Calculated properties

We ran DFT (r2SCAN) on a neutral Cd vacancy in CdSnAs2 (P-4m2) (32-atom cell, from the pure elements) (remark: doubtful) and found that its formation energy is 2.02 eV.
When the neutral F vacancy (VF) in a sheet of ZrP2O6F2 (supercell size: 33 atoms) is calculated with TASK (remark: doubtful), the ionization potential is 6.64 eV.
When trigonal YAlSi2 (P-3m1) is calculated with vdW-DF2 (remark: doubtful: it includes the strain energy of another functional's geometry), the formation energy is -0.32 eV/atom.
When the (100) surface plane of tetragonal MgCoGe (P4/nmm) (t_film = 17.3 Å) is calculated with DFT (r2SCAN), the density of states within about 0.2 eV of the Fermi level is 0.678 states/eV per atom.
When neutral antisite Ta on the Al sublattice (TaAl) in hexagonal TaAl (P63/mmc) (supercell size: 36 atoms) is calculated with DFT (r2SCAN), the density of states within about 0.4 eV of the Fermi level is 0.489 states/eV per atom.
We ran r2SCAN+rVV10 on Na at the Sr position (NaSr) in hexagonal SrHg3 (P63/mmc) (1 in every 6 substituted) (remark: doubtful: it includes the strain energy of another functional's geometry) and found that its substitution energy is 1.03 eV.
When Sc at the Ta position (ScTa) in hexagonal TaNb2MoS8 (P-6m2) (1 in every 4 substituted) is calculated with r2SCAN+D3(BJ) (remark: doubtful: it includes the strain energy of another functional's geometry), the substitution energy is -1.01 eV.
We ran HSE06+D3(BJ) on tetragonal Hf4Ta4TeSe3 (I4mm) and found that its volume is 19.3 Å³/atom.
We ran DFT (r2SCAN) on MnRh6In5 (Cmmm) and found that its lattice constant a is 4.500 Å, its lattice constant b is 13.51 Å, its lattice constant c is 6.371 Å, its density is 10.68 g/cm³, its mean distance to the nearest neighbour is 2.739 Å and its mean distance from In to its 8 nearest neighbours is 2.759 Å.
When YCu6O8 (Fm-3m) is calculated with DFT (LDA), the density of states within about 0.4 eV of the Fermi level is 0.441 states/eV per atom.
When hexagonal Zr5Ge3N (P63/mcm) is calculated with optB88-vdW, the density of states within about 0.4 eV of the Fermi level is 0.466 states/eV per atom.
When tetragonal ZrGeO4 (I41/amd) is calculated with DFT (r2SCAN), the computed smallest direct gap is 5.121 eV.